With MACE-MPA-0 (machine-learned potential), we obtain for Ba3IrMn2O9 (R3m) (-4.5% biaxial strain in the (0001) plane) an E_strain of 36.51 meV atom⁻¹ and a mean in-plane normal stress in the tension-positive convention of -10.07 GPa.
Calculations on matlockite (PbFCl) (P4/nmm) (at 6 GPa) with revPBE yield a reciprocal of the direction-averaged inverse hole effective mass of 0.844 m₀.